DFT results

Q: What does PET-OMAD-S (machine-learned potential) give for tetragonal Li₂AlGaSe₄ (I-4, No. 82)?
A: The lowest optical-branch frequency at the BZ center (negative for an imaginary mode) is 69.25 cm⁻¹.

Task: estimate the hybrid DFT (HSE06) result for tetragonal GdLi₂Au₃ (P4/mmm, No. 123) (remark: doubtful: it includes the strain energy of another functional's geometry).
Answer: formation enthalpy -0.57 eV atom⁻¹

Task: estimate the rVV10 result for rhombohedral neptunyl difluoride (NpO₂F₂) (R-3m, No. 166) (under uniaxial strain of +1% in the [11-20] direction) (remark: without LO-TO splitting).
Answer: ω_max(Γ) 914 cm⁻¹

Task: estimate the DFT (PBEsol) result for monoclinic AlSc₂InN₄ (P2/m, No. 10).
Answer: lowest optical-branch frequency at the BZ center (negative for an imaginary mode) 147.7 cm⁻¹, average electronic part of the relative permittivity 8.498 and directionally averaged long-wavelength refractive index 2.915

Q: What does r²SCAN+SOC give for orthorhombic Na₂ThF₆ (Immm, No. 71)?
A: The computed electronic band gap is 7.04 eV.

Q: What does DFT (r2SCAN) give for tetragonal TaNb₂Mn₃ (I4/mmm, No. 139) (I4/mmm configuration, 56% heteroatomic pairs)?
A: The density ρ is 10.38 g/cc, the ⟨d_NN⟩ is 2.638 Å, the cell length a is 4.312 Å and the c-axis lattice parameter is 18.30 Å.

Q: What does DFT (r2SCAN) give for rhombohedral K₂CdSnI₆ (R3, No. 146) (-2% equibiaxial strain in (0001))?
A: The computed direct gap E_g,dir is 1.962 eV.

Q: What does DFT (r2SCAN) give for cubic MnNi₂Li (Fm-3m, No. 225) (remark: without LO-TO splitting)?
A: The ω_max(Γ) is 477 cm⁻¹.

Q: What does rev-vdW-DF2 give for monoclinic HfZr₂TaSe₈ (P2/m, No. 10) (under uniaxial strain of +1.6% in the [100] direction)?
A: The volume is 24.3 Å³ per atom.

Task: estimate the DFT-LDA result for monoclinic CoPd₂IrGe₈ (C2, No. 5) (at 3 GPa).
Answer: computed electronic band gap 0.00 eV

Q: What does DFT (r2SCAN) give for Hf2Co3Ge (P63/mmc)?
A: The density of electronic states g(E) within roughly 0.4 eV on either side of the Fermi level is 0.804 states/eV per atom.

Task: estimate the DFT (PBEsol) result for Cd2HgS3 (I4/mmm).
Answer: formation enthalpy -0.37 eV atom⁻¹

Q: What does DFT-LDA give for tetragonal FePd₂Ga (P4/mmm, No. 123)?
A: The net magnetic moment μ is 0.76 μ_B/atom.

Task: estimate the PET-OMat-S (machine-learned potential) result for orthorhombic LiMgLa₂Ru₂Si₄ (C222, No. 21) (remark: without LO-TO splitting).
Answer: ω_max(Γ) 457 cm⁻¹

Task: estimate the SevenNet-0 (machine-learned potential) result for rhombohedral Y₂Hf₂Ni₃ (R-3m, No. 166) (remark: without LO-TO splitting).
Answer: ω_max(Γ) 182 cm⁻¹

Task: estimate the DFT (r2SCAN) result for trigonal Sr₃MgFe₂O₉ (P-3m1, No. 164) (-4.5% equibiaxial strain in (0001)).
Answer: net magnetic moment μ 0.00 μ_B/atom